Simulation summary

1. silicon, Zn–C complex (Zn_Si–Cᵢ), charge -1, spin 1/2, about C2v symmetry, nucleus: Si with 4 Si at 2.34 to 2.36 Å, 5.2 Å from the atom with the most spin, mean of 4 alike: r2SCAN on HSE06 geometries (remark: a lower, rearranged state exists) Voronoi spin population of the atom 0.014 electrons
2. 4H-silicon carbide, substitutional W on the Si site (W_Si), 4H polytype, charge +1, spin 1/2, on the quasi-cubic site of Si, about Cs symmetry, nucleus: Si with 4 C at 1.87 to 1.90 Å, 3.14 Å from the atom with the most spin, mean of 2 alike: r2SCAN on HSE06 geometries Voronoi spin population of the atom 0.009 electrons
3. monoclinic HfO2 in P21/c, Y on Hf's site next to a vacancy of O, charge 0, spin 1/2, on the O site with 3 Hf at a mean 2.08 Å, about C1 symmetry, nucleus: Hf with 6 O at 2.04 to 2.23 Å, 3.45 Å from the atom with the most spin: PBEsol on HSE06 geometries Voronoi spin population of the atom 0.203 electrons